Simulation summary

Formula; Symmetry; Case; Theory; Strain energy [meV atom⁻¹]; τ_shear [GPa]
Ba2SrW2O9; R-3m, No. 166; +3.38% shear strain between [1-100] and [0001]; GGA-PBEsol; 2.724; 1.936